According to DFT-PBE, rhombohedral ordered ScIn0.5Ga0.5O3 (space group R3) (R3 atomic arrangement with 54% mixed pairs) has a cell length a of 5.330 Å, a c of 14.38 Å, a ρ of 5.216 g/cc and an average nearest-neighbor distance of 2.038 Å.